[optB86b-vdW] GaNbTe2 (P-3m1), on the lattice of ScNbTe2: D(E) averaged from about 0.2 eV below to about 0.2 eV above E_F = 0.398 states/eV per atom, Fermi-surface average of v_F = 3.891 10⁵ m/s
[DFT (LDA)] TiVSi2 (#65): D(E) averaged from about 0.2 eV below to about 0.2 eV above E_F = 0.655 states/eV per atom, Fermi-surface average of v_F = 3.284 10⁵ m/s
[DFT-PBEsol] Pb2SbBr (#156), fixed Pb2SbI cell (remark: without LO-TO splitting): highest phonon wavenumber at q = 0 (without LO–TO splitting) = 117 cm⁻¹
[DFT-PBEsol] Zn3Mg2O5 (#160): unit cell dimension a = 3.230 Å, lattice constant c = 39.41 Å, mass density = 4.543 g/cm3, avg. NN distance r_NN = 1.972 Å
[DFT-PBEsol] titanium monosilicide (#65): cell volume per atom = 14.1 Å^3/atom
[EAM (force field)] NiPdCo6 (#6), -4.5% biaxial (001) strain at constant perpendicular cell length: elastic strain energy = 72.24 meV/atom, half-trace of the in-plane stress tensor (compression negative) = -25.00 GPa
[PBE+U] HfNiAgF7 (#63): unit cell dimension a = 6.545 Å, b = 10.82 Å, lattice constant c = 7.934 Å
[DFT-PBEsol] B3P2As (I-4m2), +1% uniaxial strain along [100]: calculated lowest direct bandgap = 0.891 eV
[PET-OMat-S (machine-learned potential)] SnGe7 (#25): cell volume per atom = 25.5 Å^3/atom
[GFN1-xTB (tight binding)] willemite-II silicon nitride (#220): energy relative to the P63/m phase = 105.7 meV/atom
[LAK] GeInGa3Te7 (#156): calculated electronic band gap = 0.00 eV
[DFT-PBE] RuNiAl2 (P4/mmm), +2% biaxial strain in the (110) plane: D(E) averaged from about 0.2 eV below to about 0.2 eV above E_F = 0.359 states/eV per atom, Fermi-surface average of v_F = 5.183 10⁵ m/s
[rev-vdW-DF2] Ti4SSe7 (#156): D(E) averaged from about 0.4 eV below to about 0.4 eV above E_F = 0.325 states/eV per atom
[DFT (LDA)] In5GaN6 (Cm), +1.6% uniaxial strain along [001]: unit cell dimension a = 12.58 Å, b = 3.418 Å, lattice constant c = 8.305 Å, mass density = 7.016 g/cm3, avg. NN distance r_NN = 2.066 Å, shortest N–neighbor distance in the first coordination shell = 1.955 Å
[DFT-PBEsol] RuSnSr2O6 (#87): magnetic moment = 0.20 Bohr magnetons per atom
[DFT-r2SCAN] Al2BN3 (P63mc): cell volume per atom = 9.0 Å^3/atom
[PET-OMAD-S (machine-learned potential)] Sc6YN7 (R-3m): bulk modulus B_0 = 195 GPa
[DFT-r2SCAN] MgLi7 (#187), (0001)-plane biaxial strain: +1.6%: calculated electronic band gap = 0.00 eV
[r2SCAN+rVV10] YPb3 (Pm-3m): formation energy per atom = -0.40 eV/atom [observed: formation enthalpy -112.1 kJ/mol (direct isoperibol calorimetry)]
[DFT-PBEsol] tantalum metal (#229), P = 4 GPa: D(E) averaged from about 0.2 eV below to about 0.2 eV above E_F = 1.280 states/eV per atom, Fermi-surface average of v_F = 6.287 10⁵ m/s, T_m = 3270 K [observed: Ta (cubic, Im-3m) at ambient pressure: melting point 2996 °C]
[DFT-r2SCAN] AlMo3C2 (#194), (0001)-plane biaxial strain: +2.4%: unit cell dimension a = 3.122 Å, lattice constant c = 18.14 Å, mass density = 7.348 g/cm3, avg. NN distance r_NN = 2.239 Å, shortest Mo–neighbor distance in the first coordination shell = 2.098 Å, longest Mo bond length in the first coordination shell = 2.215 Å
[DFT-PBEsol] Pb2LiO6I (#225), (111)-plane biaxial strain: +3%: calculated lowest direct bandgap = 2.095 eV
[EAM (force field)] CuPt2Co (#10): lowest optical-branch frequency at the BZ center (negative for an imaginary mode) = 71.71 cm⁻¹
[DFT-PBE] MnV3NbTa (#160), (0001)-plane biaxial strain: -2%: unit cell dimension a = 4.942 Å, lattice constant c = 12.24 Å, mass density = 9.265 g/cm3, avg. NN distance r_NN = 2.615 Å, shortest Nb–neighbor distance in the first coordination shell = 2.896 Å, longest Nb bond length in the first coordination shell = 3.089 Å